DFT results

At the PET-OMat-S (machine-learned potential) level, Hf2Fe7 (space group #12) (strained +1.12% in shear between [100] and [010]) shows an E(ε) − E(0) of 0.273 meV/atom and a shear component of the stress tensor of 0.593 GPa.

According to HSE06 hybrid DFT, UPdAs2 (space group #129) (remark: doubtful: it includes the strain energy of another functional's geometry) has an enthalpy of formation of -1.0 eV/atom.

At the DFT (PBEsol) level, HgInGa4Se8 (space group #111) (ε_biax = +1% in the (001) plane) shows a volume of 26 A^3/atom.

According to r²SCAN-L, Ag2Cu3PdSn2 (space group #6) has a density of states N(E) averaged over approximately EF ± 0.2 eV of 0.319 states/eV per atom.

At the DFT (PBEsol) level, TaAgCu4 (space group F-43m) shows a density of states N(E) averaged over approximately EF ± 0.2 eV of 0.256 states/eV per atom, a Voigt–Reuss–Hill shear modulus of 87.49 GPa, a Young's modulus (Voigt–Reuss–Hill average) of 226.9 GPa, a C11 of 283.6 GPa, a C12 of 137.2 GPa and a C44 of 98.54 GPa.

At the rev-vdW-DF2 level, In4Al2N5P (space group #156) shows a volume of 15 A^3/atom.

At the PBEsol+SOC level, Ce3FeIn (space group #221) shows a computed band-gap energy of 0.0 eV.

According to DFT-LDA, Ti2CrRu (space group #225) has a magnetic moment of 0.0 Bohr magnetons per atom.

According to HSE06 hybrid DFT, Hf2Zr4FeSn2 (space group #38) has an enthalpy of formation of -0.3 eV/atom.

According to DFT (PBEsol), WAlO4 (space group #12) (ε_biax = +1% in the (100) plane) (remark: doubtful) has a direction-averaged hole mass mh (harmonic mean) of 5.606 m0.

At the r²SCAN+rVV10 level, Hf2VS5Te (space group #156) shows an enthalpy of formation of -1.4 eV/atom.

According to r2SCAN meta-GGA, La4PtSe3 (space group Cmmm) (+0.5% uniaxial strain along [010]) has a volume of 29 A^3/atom.

According to r2SCAN meta-GGA, LiHg2InSe2S2 (space group P-4) (-1% biaxial strain in the (001) plane) has a direction-averaged hole mass mh (harmonic mean) of 0.335 m0, an E(ε) − E(0) of 0.821 meV/atom and a mean biaxial stress (tension positive) of -0.470 GPa.

According to r2SCAN meta-GGA, ordered In0.75Al0.25Sb0.25P0.5As0.25 (space group #46) (ε_biax = -1% in the (001) plane) has a computed band-gap energy of 0.4 eV.

At the DFT (PBEsol) level, Cs2TiClBr5 (space group #107) (with the lattice vectors of Cs2HfClBr5) shows a Voigt–Reuss–Hill shear modulus of 4.86 GPa, a Young's modulus (Voigt–Reuss–Hill average) of 12.13 GPa, a C11 of 14.51 GPa, a C12 of 3.46 GPa and a C13 of 5.77 GPa.

At the r2SCAN meta-GGA level, Sr3AsClBr2 (space group #123) (ε_biax = +1% in the (001) plane) shows a direction-averaged hole mass mh (harmonic mean) of 0.426 m0, an E(ε) − E(0) of 1.613 meV/atom and a mean biaxial stress (tension positive) of 0.848 GPa.

According to r2SCAN meta-GGA, Ta7In (space group #65) (pressure: 3 GPa) has a lattice parameter along the a axis of 6.592 Å, a lattice constant b of 13.05 Å, a lattice parameter c of 3.381 Å, a mass density of 15.77 g/cm³ and an average nearest-neighbour interatomic distance of 2.839 Å.

According to SevenNet-l3i5 (machine-learned potential), ordered TaPdAl0.5In0.5 (space group #115) has a lowest q = 0 optical phonon frequency ν_opt (minus sign if imaginary) of 83.55 1/cm.

According to DFT (PBEsol), ordered W0.75Mo0.25O3 (space group #107) (ε_biax = -2% in the (110) plane) (remark: doubtful) has a direction-averaged hole mass mh (harmonic mean) of 1.640 m0.

At the M06-SX level, Ba2Au4Sn2SeS5Te2 (space group P1) (on the lattice of Ba2Ag4Sn2SeS5Te2) shows a computed smallest valence-to-conduction band gap at the same k-point of 1.013 eV.

At the r2SCAN meta-GGA level, MgMnRu4Ga2 (space group P4/mmm) (P4/mmm order with 33% unlike pairs) shows a density of states N(E) averaged over approximately EF ± 0.4 eV of 0.747 states/eV per atom, a spin polarization ratio near the Fermi energy of 32.47 % and a largest on-site spin moment of 3.196 Bohr magnetons.

According to PBEsol+D3, ordered In0.25Ga0.375Al0.375Sb (space group #156) (remark: doubtful: it includes the strain energy of another functional's geometry) has an enthalpy of formation of -0.1 eV/atom.

At the HSE06 hybrid DFT level, Hf2Te (space group #12) (+3% equibiaxial strain in (001), other strain components zero) shows a computed band-gap energy of 0.0 eV.

At the r2SCAN meta-GGA level, TlKIn2O2 (space group #8) (pressure: 4 GPa) shows a lattice parameter along the a axis of 11.54 Å, a lattice constant b of 3.341 Å, a lattice parameter c of 6.351 Å, a mass density of 6.976 g/cm³, an average nearest-neighbour interatomic distance of 2.354 Å and a minimum first-shell distance around Tl of 2.753 Å.